Computed values

According to HSE06 hybrid DFT, 10H-ZnS (P63mc) (-0.75% biaxial strain in the (11-20) plane) has a theoretical band gap of 3.4 eV. In the lab, unstrained ZnS (cubic, F-43m) shows a band gap of 3.68 eV (298 K).

According to PBEsol0, AlCdSbSe (R3m) (-1.2% biaxial strain in the (0001) plane) has a theoretical band gap of 1.7 eV.

At the DD-RSH-CAM level, 2H-CuO$_{2}$Y (P6$_{3}$/mmc) shows a theoretical band gap of 5.0 eV. As measured, CuO2Y (phase not stated) has an optical gap of 3.5 eV.

According to rev-vdW-DF2, Au$_{2}$Y (I4/mmm) has a theoretical band gap of 0.0 eV.